DFT results

According to LDA, fcc Ir in No. 225 has a density of states within about 0.2 eV of the Fermi level of 0.892 states/eV per atom, a mean Fermi velocity of 8.098 10⁵ m/s, a shear modulus (Hill average) of 257.4 GPa, a Young's modulus (Hill average) of 639.3 GPa, an elastic constant C11 of 680.3 GPa and an elastic constant C12 of 278.6 GPa. In experiments on it, the shear modulus is 220.6 GPa, the Young's modulus is 524 GPa (fcc), the C11 is 580 GPa (single crystal, 300 K) and the C12 is 242 GPa (fcc, 298 K). According to HSE06, MnFe3PtCo in Pmm2 (on the lattice of MnFe3PtPd) has a density of states within about 0.2 eV of the Fermi level of 0.335 states/eV per atom, a spin polarisation near the Fermi level of -39.97 % and a largest spin moment on one atom of 3.788 μB. At the v2-sregTM level, Ca2GaPt2Sn3 in No. 8 (at a pressure of 1 GPa) shows a density of states within about 0.2 eV of the Fermi level of 0.310 states/eV per atom. According to r2SCAN, NiTa3W2 in No. 123 (strained +6.75% in shear between [001] and [100]) has a density of states within about 0.2 eV of the Fermi level of 0.880 states/eV per atom, an energy relative to the unstrained cell of 16.27 meV/atom and a shear stress of 4.957 GPa. According to optPBE-vdW, ZrNbSe4 in P2/m has a density of states within about 0.2 eV of the Fermi level of 0.456 states/eV per atom. At the optB88-vdW level, CuNi2Sn in No. 225 shows a density of states within about 0.2 eV of the Fermi level of 0.571 states/eV per atom and a mean Fermi velocity of 5.953 10⁵ m/s. According to HSE06, FeNi6Pd in No. 123 has a density of states within about 0.2 eV of the Fermi level of 0.293 states/eV per atom, a spin polarisation near the Fermi level of -34.18 % and a largest spin moment on one atom of 3.491 μB. According to v2-sregTM, Mo2Pt2W in No. 107 (lattice parameters set to WMo2Co2 values) has a density of states within about 0.2 eV of the Fermi level of 0.522 states/eV per atom. At the HSE12s+SOC level, L10 IrTi (strained +3.6% in shear between [001] and [100]) shows a density of states within about 0.2 eV of the Fermi level of 0.596 states/eV per atom, a mean Fermi velocity of 5.503 10⁵ m/s, an energy relative to the unstrained cell of 4.653 meV/atom and a shear stress of 2.974 GPa. At the r2SCAN-L level, TaRh in P21/m shows a density of states within about 0.2 eV of the Fermi level of 0.657 states/eV per atom and a mean Fermi velocity of 4.702 10⁵ m/s. At the r2SCAN level, Se6Sn2W in No. 187 shows a density of states within about 0.2 eV of the Fermi level of 0.172 states/eV per atom. According to rev-vdW-DF2, Cl6FeNi in No. 162 has a density of states within about 0.2 eV of the Fermi level of 0.987 states/eV per atom, a spin polarisation near the Fermi level of -54.86 % and a largest spin moment on one atom of 1.594 μB. At the r2SCAN level, Ni4Cu3Zn in I4/mmm (remark: doubtful: the average over energy may be far from the value at the Fermi level itself, and can even change the other way) shows a density of states within about 0.2 eV of the Fermi level of 1.174 states/eV per atom. At the PBEsol level, Al4CoCr3 in No. 123 shows a density of states within about 0.2 eV of the Fermi level of 0.574 states/eV per atom, a spin polarisation near the Fermi level of -13.97 % and a largest spin moment on one atom of 2.444 μB. At the HSE06 level, GeRu3Si2Ta3 in No. 189 (lattice parameters set to Hf3Ru3GeSi2 values) shows a density of states within about 0.2 eV of the Fermi level of 0.548 states/eV per atom. At the PBEsol level, CrN5Ta3V in No. 160 shows a density of states within about 0.2 eV of the Fermi level of 0.502 states/eV per atom, a spin polarisation near the Fermi level of -1.01 % and a largest spin moment on one atom of 1.734 μB. According to MS-B86bl, Ge2Pt7V in No. 139 has a density of states within about 0.2 eV of the Fermi level of 0.574 states/eV per atom, a spin polarisation near the Fermi level of 21.46 % and a largest spin moment on one atom of 1.297 μB. At the vdW-DF3-opt2 level, CGe3Si2 in No. 8 shows a density of states within about 0.2 eV of the Fermi level of 0.077 states/eV per atom. According to vdW-DF3-opt1, Ag2Al3Cu in No. 123 (lattice parameters set to Rh2CuAl3 values) has a density of states within about 0.2 eV of the Fermi level of 0.279 states/eV per atom. At the vdW-DF3-opt1 level, Ag5Sc4Zr in No. 123 shows a density of states within about 0.2 eV of the Fermi level of 0.946 states/eV per atom. According to mBEEF, CuGe6Pt3 in No. 166 has a density of states within about 0.2 eV of the Fermi level of 0.327 states/eV per atom. At the PBEsol level, W6SnPb in Pm-3 shows a density of states within about 0.2 eV of the Fermi level of 0.540 states/eV per atom. At the HSE12s level, Ir2Ni in No. 164 (biaxially strained by -1.5% in the (11-20) plane) shows a density of states within about 0.2 eV of the Fermi level of 0.653 states/eV per atom, a mean Fermi velocity of 6.732 10⁵ m/s, an energy relative to the unstrained cell of 13.49 meV/atom and a mean in-plane stress, positive in tension of -11.54 GPa. At the PBEsol level, CoNiRu6 in No. 65 (lattice parameters set to CoNiCu6 values) shows a density of states within about 0.2 eV of the Fermi level of 1.537 states/eV per atom, a spin polarisation near the Fermi level of -8.87 % and a largest spin moment on one atom of 1.291 μB.